Calculated properties

| compound | space group | system | method | remark | c lattice constant [angstrom] |
|---|---|---|---|---|---|
| PbSnSeTe | R3m | chlorine dopant on a selenium site, doped with 14.3% chlorine | r2SCAN | doubtful | 21.99 |